- GaAl2P3 (space group P3m1): PET-OMat-S (machine-learned potential) ΔHf -0.56 eV per atom
- ordered Si0.5Ge0.5O2 (space group P-4m2), V_Si^{×}, 24-atom simulation cell, with respect to the elemental phases: LDA (remark: doubtful: it includes the strain energy of another functional's geometry) E_f 14.91 eV